formula	symmetry	system	method	remark	result
Co3Si	P63/mmc	(0001) surface, no spin	DFT-r2SCAN	-	work function 4.95 eV
NaCaBi2	P4/mmm	(211) surface	DFT-r2SCAN	-	work function 3.22 eV
CrZrSi(1 1 1)	Pnma, no. 62	-	DFT-r2SCAN	-	work function 3.67 eV
RhTe7Se32	P1	(210) surface	r²SCAN+rVV10	perhaps lowered by a distortion	surface energy 0.21 J/m²
TiCu₃S₄	P4̄3m, no. 215	-	DFT-r2SCAN	-	net magnetic moment 0.10 μB per atom
imiterite HgAg₂S₂	-	-	DD-r²SCANH with spin-orbit coupling	-	excess of the least direct gap over the band gap by DD-r2SCANH 0.00 eV
TiPbTeO₆	P3̄1c, no. 163	-	DFT-r2SCAN	-	shear modulus 45 GPa; Young's modulus 119 GPa
GaZn₂Ag₈(1 1 2)	C2/m, no. 12	-	RPBE	on (112), next to Ag, Ga and Zn	barrier to splitting adsorbed O2 in RPBE 0.17 eV; energy of O2's fragments side by side in RPBE -2.47 eV
ordered Mg₀.₅Zn₀.₅O	P3m1, no. 156	-	derived from HSE06, and from the study of doping limits (r²SCAN, against HSE06's band edges)	-	span between the two doping limits 4.39 eV
PdWTi₂	Fm3̄m, no. 225	-	DFT-r2SCAN	-	bulk modulus 191 GPa
Bi₂Au₂Ca₃(1 5 1)	Cmmm, no. 65	-	r²SCAN+rVV10	-	work function 3.54 eV
SnHg₂SiP₄	I4̄, no. 82	-	DD-r²SCANH with spin-orbit coupling	-	calculated band gap 1.12 eV